We ran r²SCAN+rVV10 on Pnma SrTa2O6(100) on Fm-3m CaF2(110) and found that its work per unit area to separate the interface into two free surfaces is 1.13 J/m2, its shortest nearest-neighbor distance across the interface is 2.30 Å and its interface dipole potential step ΔV is 0.262 eV.
When P42/mnm MgF2(110) on F-43m InAs(110) is calculated with r²SCAN+rVV10, the work per unit area to separate the interface into two free surfaces is 0.295 J/m2, the shortest nearest-neighbor distance across the interface is 2.42 Å and the interface dipole potential step ΔV is -0.145 eV.
When Pm-3m CoGa(111) on Fm-3m Cu(110), fit 4 is calculated with r²SCAN+rVV10, the work per unit area to separate the interface into two free surfaces is 3.92 J/m2, the shortest nearest-neighbor distance across the interface is 2.32 Å and the work function difference (CoGa minus Cu) is -0.0239 eV.
We ran r²SCAN+rVV10 on tetragonal Ba₂PbO₄(001) on a cubic MgO(100) substrate and found that its work per unit area to separate the interface into two free surfaces is 0.750 J/m2, its shortest nearest-neighbor distance across the interface is 2.16 Å and its interface dipole potential step ΔV is -1.61 eV.
When Im-3m Na(110) on P2/c GdTaO4(11-1), fit 4 is calculated with r²SCAN+rVV10 (remark: this method failed a lab check: work of separation), the work per unit area to separate the interface into two free surfaces is 0.550 J/m2.
When Fm-3m ZrN(100) on Fd-3m LuIr2(100) is calculated with r²SCAN+rVV10, the work per unit area to separate the interface into two free surfaces is 2.83 J/m2, the shortest nearest-neighbor distance across the interface is 2.06 Å and the work function difference (ZrN minus LuIr₂) is -2.76 eV.
When rhombohedral Pt₂Te₃(0001) on a monoclinic Ni₅Ge₃(100) substrate is calculated with r²SCAN+rVV10, the work per unit area to separate the interface into two free surfaces is 1.49 J/m2, the shortest nearest-neighbor distance across the interface is 2.47 Å and the work function difference (Pt₂Te₃ minus Ni₅Ge₃) is -0.183 eV.
We ran r²SCAN+rVV10 on cubic Y₂C₃(100) on a cubic LaZn(100) substrate and found that its work per unit area to separate the interface into two free surfaces is 2.16 J/m2, its shortest nearest-neighbor distance across the interface is 2.50 Å and its work function difference (Y₂C₃ minus LaZn) is 0.741 eV.
When Fm-3m Al(100) on I41/amd YSi2(001) is calculated with r²SCAN+rVV10, the work per unit area to separate the interface into two free surfaces is 2.25 J/m2, the shortest nearest-neighbor distance across the interface is 2.59 Å and the work function difference (Al minus YSi₂) is -0.223 eV.
We ran r²SCAN+rVV10 on a stack of two HfTeS monolayers (remark: this method failed a lab check: work of separation) and found that its energy per unit area required to separate the layers is 0.278 J/m2.
When orthorhombic RuB₂(110) on a tetragonal K₂MgH₄(001) substrate is calculated with r²SCAN+rVV10 (remark: this method failed a lab check: work of separation), the work per unit area to separate the interface into two free surfaces is 0.472 J/m2.
When orthorhombic IrSi(010) on a tetragonal AlInP₂(100) [zincblende (110)] substrate is calculated with r²SCAN+rVV10 (remark: this method failed a lab check: work of separation), the work per unit area to separate the interface into two free surfaces is 2.12 J/m2.
When Pnma Ca2GeO4(010) on I-42d CuGaS2(101) is calculated with r²SCAN+rVV10, the work per unit area to separate the interface into two free surfaces is 1.37 J/m2, the shortest nearest-neighbor distance across the interface is 1.85 Å and the interface dipole potential step ΔV is -2.45 eV.
We ran r²SCAN+rVV10 on hexagonal Tl(101̄1) on a hexagonal SrAs(101̄0) substrate (remark: this method failed a lab check: work of separation) and found that its work per unit area to separate the interface into two free surfaces is 0.939 J/m2.
When hexagonal Hf₅Si₃(0001) on a cubic Cu(111) substrate is calculated with r²SCAN+rVV10, the work per unit area to separate the interface into two free surfaces is 3.42 J/m2, the shortest nearest-neighbor distance across the interface is 2.32 Å and the work function difference (Hf₅Si₃ minus Cu) is -1.88 eV.
When trigonal HfSe₂(0001) on a cubic BAs(110) substrate is calculated with r²SCAN+rVV10, the work per unit area to separate the interface into two free surfaces is 0.271 J/m2, the shortest nearest-neighbor distance across the interface is 3.56 Å and the interface dipole potential step ΔV is -0.0249 eV.
When Pnma YF3(010) on I-42d CuGaS2(110) is calculated with r²SCAN+rVV10, the work per unit area to separate the interface into two free surfaces is 0.269 J/m2, the shortest nearest-neighbor distance across the interface is 1.89 Å and the interface dipole potential step ΔV is -0.374 eV.
We ran r²SCAN+rVV10 on rhombohedral LiPb(101̄1) on a tetragonal Cu₂CdSiTe₄(103) substrate, lattice match 3 (remark: this method failed a lab check: work of separation) and found that its work per unit area to separate the interface into two free surfaces is 0.924 J/m2.
We ran r²SCAN+rVV10 on tetragonal Pt₂Si(101) on a monoclinic La₂SiO₅(100) substrate (remark: this method failed a lab check: work of separation) and found that its work per unit area to separate the interface into two free surfaces is 1.31 J/m2.
When cubic Mg₂Ge(110) on a cubic CdSe(110) substrate is calculated with r²SCAN+rVV10, the work per unit area to separate the interface into two free surfaces is 1.43 J/m2, the shortest nearest-neighbor distance across the interface is 2.62 Å and the interface dipole potential step ΔV is -0.346 eV.
When cubic Li(111) on a cubic Ir(111) substrate, lattice match 3 is calculated with r²SCAN+rVV10, the work per unit area to separate the interface into two free surfaces is 3.34 J/m2, the shortest nearest-neighbor distance across the interface is 2.59 Å and the work function difference (Li minus Ir) is -2.72 eV.
We ran r²SCAN+rVV10 on R-3m La2GeI2(0001) on Fd-3m Ge(111) and found that its work per unit area to separate the interface into two free surfaces is 0.250 J/m2, its shortest nearest-neighbor distance across the interface is 3.46 Å and its interface dipole potential step ΔV is -0.361 eV.
When orthorhombic NiSi(001) on a cubic CaSe(100) substrate is calculated with r²SCAN+rVV10 (remark: this method failed a lab check: work of separation), the work per unit area to separate the interface into two free surfaces is 0.767 J/m2.
We ran r²SCAN+rVV10 on hexagonal Mg(101̄1) on a rhombohedral RbDyS₂(101̄4) substrate (remark: this method failed a lab check: work of separation) and found that its work per unit area to separate the interface into two free surfaces is 0.463 J/m2.